gas-phase dissociative ionization e⁻ + TaF5(NCMe) → TaF4(NCMe)⁺ + F + 2 e⁻, NCMe: acetonitrile
functional: ωB97M-V//ωB97X-D3(BJ)
remark: not checked against measurements
thermochemical threshold at 0 K: 12.29 eV

non-crystalline In–Ga–Zn oxide with [In]:[Ga]:[Zn] = 1:3:2, Zn atom (bonded to 4 O; 3.55 Å from the defect) at an O vacancy holding two H (charge +2; as one H on metal and a hydroxyl; the missing O was bonded to 2 Ga and 1 Zn; nearest metals Ga at 1.9 Å, Ga at 2.0 Å, Zn at 2.9 Å, Ga at 3.3 Å and Ga at 3.3 Å)
functional: DFT-r2SCAN
remark: not checked against measurements; a learned potential made the glass; without the cell's charged background, about 0.2 eV higher per unit of positive charge; with the core hole its sign may differ
ΔE_B(Zn 1s, initial state) with respect to the pristine-film Zn average: 0.71 eV
initial-state Zn 1s core-level shift (CLS) from the same atom's binding energy in the pristine structure: 0.36 eV

bare Cu(111) versus amorphous SiO2 with 4.1 OH per nm², initial uptake of HfCl4 after the inhibitor 2,2,6,6-tetramethyl-3,5-heptanedione (enol) (100 Pa; a layer with a one-molecule gap in each cell wherever it stays), precursor at 10 Pa
functional: transition-state theory on rev-vdW-DF2//r²SCAN+rVV10 (no better than guessing on published processes)
remark: this method missed its lab check on sticking probabilities; first steps on ideal surfaces, not a film's selectivity; one patch of a glass that a learned potential made; the limits are for a further step that takes 1 s or no time; the slab has a lower form; this approach missed its lab check on selectivity; uptake on Cu(111) is rough; uptake on SiO2 may be too low
lower bound on log10 of the ratio of uptake rates, Cu(111) to SiO2, at 150 °C: -8.7
lower bound on log10 of the ratio of uptake rates, Cu(111) to SiO2, at 250 °C: -9.8
lower bound on log10 of the ratio of uptake rates, Cu(111) to SiO2, at 350 °C: -10.1
log10(uptake rate on Cu(111) / uptake rate on SiO2) at 150 °C, upper limit: 0.1
log10(uptake rate on Cu(111) / uptake rate on SiO2) at 250 °C, upper limit: 0.4
log10(uptake rate on Cu(111) / uptake rate on SiO2) at 350 °C, upper limit: 0.9

B-Nb2O5, Hf_{Nb} center, at the chemical-potential limit giving the lowest formation energy, Δμ(Hf) = -9.21 eV, Δμ(Nb) = -7.36 eV (elemental references)
functional: r²SCAN with HSE06 band edges
remark: not checked against measurements
defect formation energy of the -1 charge state for E_F at the valence band edge: 3.03 eV
formation energy for E_F in the middle of the band gap: 1.00 eV

GaN (wurtzite), Zn content 16.7% and Zr content 16.7% of cation sites, zero stress, one Ga32Zn8Zr8N48 special quasirandom structure (SQS), single-domain
functional: DFT (LDA)
remark: not checked against measurements
second-order elastic constant C11: 295 GPa
second-order elastic constant C12: 141 GPa
second-order elastic constant C13: 121 GPa
second-order elastic constant C33: 269 GPa
second-order elastic constant C44: 74 GPa

Al (Fm-3m), Ni substituting for Al at the unstable stacking fault for 1/6[11-2] slip on (111)
functional: DFT-r2SCAN
remark: not checked against measurements
ΔE_seg (site adjacent to the fault plane, nearest position, negative = segregation favored): -0.015 eV
ΔE_seg (most favorable site near the fault, negative = segregation favored): -0.032 eV
Δγ per 1% of sites (dilute random solution estimate): 0.3 mJ/m²

RuO on the (0001) surface of ruthenium precovered with 5.9 nitrogen atoms per nm², surface cell area 1.02 nm²
functional: optB88-vdW//rev-vdW-DF2
remark: the same calculation in rev-vdW-DF2 missed its lab check on clean surfaces
formation energy, ΔE_form, using solid Ru, H2O gas and H2 gas as references: 1.27 eV
change in adsorption energy relative to the clean surface (positive = weaker binding): 0.18 eV

gaseous TiCl3, name: titanium trichloride
functional: ωB97M-V//ωB97X-D3(BJ)
vertical ionization energy: 9.45 eV

CH3I on Si-terminated CoSi2(111)
functional: r²SCAN+rVV10//rev-vdW-DF2
remark: the same calculation in rev-vdW-DF2 missed its lab check
energy of adsorption (negative = exothermic): -0.66 eV
formation energy E_f with respect to gaseous CH4, HI and H2: 0.08 eV

OH-terminated α-Al2O3(0001) with 15.3 bridging OH nm⁻², band of the Al-O stretch of OH bonded to two Al (mixed with the motion of the slab's own bonds; one mode per cell) at the reacting site after the step O-HfCl3* + H2O → O-HfCl2(OH)* + HCl (earlier: HfCl4 binds at O-H and loses Cl as HCl), cell area 1.4 nm²
functional: r²SCAN+rVV10
remark: such values missed their lab check in r2SCAN+rVV10; the product may have lower forms; less sure, as it couples to atoms that were held
harmonic frequency: 703 cm-1
ω_harm (D in place of H): 677 cm-1

the gas-phase reaction AlH3(NEtMe2) → AlH(NEtMe2) + H2
functional: CCSD(T)//PBE0-D3(BJ)
remark: not checked against measurements
ΔrH(298 K): 181.6 kJ mol⁻¹

gas-phase dissociative ionization e⁻ + SnMe3(NEt2) → SnMe2(NEt2)⁺ + CH3 + 2 e⁻
functional: B2GP-PLYP-D3(BJ)//ωB97X-D3(BJ)
remark: not checked against measurements
thermochemical threshold at 0 K: 8.59 eV

α-AlF3(01-12) (CN = 5 site), reaction Al* + F* + CH4(g) → Al(CH3)* + HF(g) at a top Al atom (originally bonded to 5 F), 1.92 nm² surface cell
functional: r²SCAN+rVV10
remark: not checked against measurements; a state may be metastable
reaction energy of the ligand's uptake: 2.90 eV

N on O's site in amorphous InGaZnO4, mean over 6 sites with 1 In + 2 Ga + 1 Zn around the defect's anion, Fermi level at the conduction band minimum, against ½N2 and ½O2
functional: DFT-HSE06
remark: a learned potential made the glass; not checked against measurements, and a related check on crystals missed
formation energy at charge -1: 3.73 eV

Ga-Zn-O in the amorphous phase (Ga:Zn at. ratio 1:2), Zn atom (bonded to 4 O; 3.47 Å from the defect) at an O vacancy holding one H (charge -1; as H on metal; the missing O was bonded to 2 Ga and 1 Zn; nearest metals Zn at 1.6 Å, Ga at 1.8 Å, Zn at 3.0 Å, Ga at 3.2 Å and Zn at 3.3 Å)
functional: DFT-r2SCAN
remark: not checked against measurements; a learned potential made the glass; metals trap two of the electrons, and in HSE06 such forms are almost never as stable as charge +1; without the cell's charged background, about 0.2 eV higher per unit of positive charge; with the core hole its sign may differ
ΔE_B(Zn 1s, initial state) with respect to the pristine-film Zn average: -0.04 eV
initial-state Zn 1s core-level shift (CLS) from the same atom's binding energy in the pristine structure: -0.10 eV

layered hexagonal (held flat) AlN with In on 25% of the cation sites, with the dopants filling whole columns along c, stress-free, Al36In12N48 cell
functional: HSE06 on r²SCAN+rVV10 geometries
remark: not checked against measurements
energy above the wurtzite phase: 360.9 meV per formula unit

α-quartz SiO2 (P3221), Li_{i} center, charge +1, atom: O with 2 Si at 1.65 Å and 1 Li at 1.98 Å, 2.0 Å from the defect
functional: DFT-r2SCAN
ground-state Bader charge of O: -1.63 e
shift in the QTAIM atomic charge of O from its value in the defect-free crystal: -0.01 e

bare TiN(100), tetrakis(dimethylamido)molybdenum adsorbed on a full inhibitor layer of butanethiol (bound by BuSH → C4H9S* + ½ H2; 5.6 per nm²), 1.78 nm² cell
functional: rev-vdW-DF2//r²SCAN+rVV10
remark: not checked against measurements; the reference layer relaxed to a lower form
energy change on adsorption of the intact molecule (negative if bound): -0.56 eV

non-polar orthorhombic Pbcn polymorph of HfO2 with 6.25 cat.% Si and uncompensated vacancies on 1.56% of O sites, unstressed, disorder represented by a single Hf30Si2O63 quasirandom cell
functional: HSE06 on r²SCAN+rVV10 geometries
remark: not checked against measurements
highest occupied energy level vs. that of the polar Pca2_1 polymorph, aligned on the anions: -0.56 eV
ΔE_C relative to the polar Pca21 phase (aligned at the anions): -0.29 eV

rutile SnO2 (P42/mnm), Y_{Sn} center, -1 charge state, 1 × 10²⁰ defects per cm³, excluding scattering by free carriers, isotropic average
functional: HSE06 (partly with r²SCAN force constants) + T-matrix and Boltzmann transport
remark: the same calculation in r2SCAN missed its lab check on dopants that give free carriers; the defect's scattering is probably a little low
κ_L reduction at 300 K: 14 %
increase in thermal resistivity at 300 K: 3.3 m K/kW

o-Hf0.5Zr0.5O2(100) on a-SiO2, O atom (bonded to 2 Zr at 2.05 to 2.18 Å and 1 Hf at 2.06 Å; 2.5 Å from the defect's centre; 2.9 Å into the orthorhombic Hf0.5Zr0.5O2 from the interface) at an O vacancy (charge -2; 1.8 Å into the orthorhombic Hf0.5Zr0.5O2 from the interface) in a stack
functional: PBEsol ΔSCF on HSE06 geometries
remark: atoms' shifts narrowly missed their lab check; one small model of the interface; the alloy is an ordered stand-in
core-level O 1s binding-energy shift (relative to the mean line inside the orthorhombic Hf0.5Zr0.5O2 without the defect): -0.59 eV
initial-state part of the O 1s shift (relative to the mean line inside the orthorhombic Hf0.5Zr0.5O2 without the defect): -0.49 eV
final-state part of the O 1s CLS vs. the mean line in the interior of defect-free o-Hf0.5Zr0.5O2: -0.10 eV

Mo5Ge3 (I4/mcm), r2SCAN structure
functional: DFT-r2SCAN
ρλ along the a axis at constant λ: 18.6 ×10⁻¹⁶ Ω m²
ρλ along the c axis at constant λ: 14.2 ×10⁻¹⁶ Ω m²
ρλ (constant λ, from direction-averaged σ): 16.8 ×10⁻¹⁶ Ω m²

a bilayer of MoSSe (Se-Mo-S from the bottom) on MoSSe (S-Mo-Se from the bottom) in AbA CbC stacking, sites lettered from the bottom, anions in capitals
functional: r²SCAN+rVV10
remark: not checked against measurements
ΔE_tot w.r.t. AbA BaB stacking: 23.71 meV per unit cell
interlayer distance between facing atomic planes: 3.413 Å
wavenumber of the rigid-layer shear mode: 11.7 cm-1
rigid-layer breathing mode frequency: 29.1 cm-1

gas-phase reaction [La(nPr)3]2 → 2 La(nPr)3
functional: a collision-limit estimate on r²SCAN-D4//PBE0-D3(BJ)
remark: not checked against measurements
upper limit of log10 k∞ (k∞ in s⁻¹) at 200 °C: 0.3
upper limit of log10 k∞ (k∞ in s⁻¹) at 300 °C: 3.6
upper limit of log10 k∞ (k∞ in s⁻¹) at 400 °C: 5.9